| crystal | symmetry | functional | result |
|---|---|---|---|
| LaAg2Zn4 | I4/mmm, no. 139 | r²SCAN | interband ε2 (0.5 eV) 33; interband ε2 (0.75 eV) 36; interband ε2 (1 eV) 23; interband ε2 (1.25 eV) 40; interband ε2 (1.5 eV) 36; interband ε2 (2 eV) 28 |
| Ti2V2Al | I4/mmm | r²SCAN | interband ε2 (0.5 eV) 43; interband ε2 (0.75 eV) 35; interband ε2 (1 eV) 33; interband ε2 (1.25 eV) 32; interband ε2 (1.5 eV) 31; interband ε2 (2 eV) 28 |
| Y5Si2Sb2 | Cmce, no. 64 | r2SCAN+rVV10 | interband ε2 (0.5 eV) 25; interband ε2 (0.75 eV) 17; interband ε2 (1 eV) 17; interband ε2 (1.25 eV) 12; interband ε2 (1.5 eV) 14; interband ε2 (2 eV) 16 |
| NiTi2S4 | Fd-3m, no. 227 | r²SCAN | interband ε2 (3 eV) 5.1; interband ε2 (5 eV) 5.2 |
| Zr2AgIn2 | C2/m, no. 12 | r²SCAN | interband ε2 (0.5 eV) 72; interband ε2 (0.75 eV) 51; interband ε2 (1 eV) 38; interband ε2 (1.25 eV) 33; interband ε2 (1.5 eV) 26; interband ε2 (2 eV) 19 |
| CaCo2SiP | I4mm, no. 107 | r²SCAN | interband ε2 (3 eV) 12; interband ε2 (5 eV) 7.1 |
| Mg3V2Al18 | Fd-3m, no. 227 | r²SCAN | interband ε2 (0.5 eV) 82; interband ε2 (0.75 eV) 70; interband ε2 (1 eV) 77; interband ε2 (1.25 eV) 69; interband ε2 (1.5 eV) 55; interband ε2 (2 eV) 36 |
| Pt7InGe2Bi2 | I4/mmm, no. 139 | r²SCAN | interband ε2 (0.5 eV) 113; interband ε2 (0.75 eV) 46; interband ε2 (1 eV) 34; interband ε2 (1.25 eV) 31; interband ε2 (1.5 eV) 28; interband ε2 (2 eV) 25 |